Computed values

- Ti2CuAl in Pmmm: GGA-PBEsol lowest optical phonon at the zone centre (negative if imaginary) 158.3 cm⁻¹
- Ta2VC3 in Immm: PET-MAD-S 1.6 (machine-learned potential) lowest optical phonon at the zone centre (negative if imaginary) 94.09 cm⁻¹
- PtCoOSe in R3m: PET-MAD-S 1.6 (machine-learned potential) lowest optical phonon at the zone centre (negative if imaginary) 105.3 cm⁻¹
- Ga₄PAs₂Sb in Cm: GGA-PBE lowest optical phonon at the zone centre (negative if imaginary) 51.17 cm⁻¹
- Al2AsSb in Cm: PET-OMat-S (machine-learned potential) lowest optical phonon at the zone centre (negative if imaginary) 51.29 cm⁻¹
- TaNb₂P₃ in Cc: PET-OMAD-S (machine-learned potential) lowest optical phonon at the zone centre (negative if imaginary) 114.6 cm⁻¹
- Nb₂WMo₂ in I4/mmm: MACE-MPA-0 (machine-learned potential) lowest optical phonon at the zone centre (negative if imaginary) 95.40 cm⁻¹
- RhCo in C2/m: MACE-MPA-0 (machine-learned potential) lowest optical phonon at the zone centre (negative if imaginary) 109.9 cm⁻¹
- Co₂Cu in I4/mmm: EAM (force field) lowest optical phonon at the zone centre (negative if imaginary) 161.1 cm⁻¹
- NbWSi4 in C2/m: PET-MAD-S 1.6 (machine-learned potential) lowest optical phonon at the zone centre (negative if imaginary) 178.7 cm⁻¹
- Hf2CO in R-3m: MACE-MPA-0 (machine-learned potential) lowest optical phonon at the zone centre (negative if imaginary) 95.29 cm⁻¹
- LaGeSi in I4̄m2: GGA-PBE lowest optical phonon at the zone centre (negative if imaginary) 86.57 cm⁻¹